{"formula": "sodium rhenium oxide (NaRe2O7)", "sg": "I4/mmm", "xc": "r2SCAN", "total magnetic moment per atom [μB per atom]": 0.00}
{"formula": "niobium osmium boride (NbOsB)", "sg": "P-62m", "xc": "r2SCAN", "total magnetic moment per atom [μB per atom]": 0.00}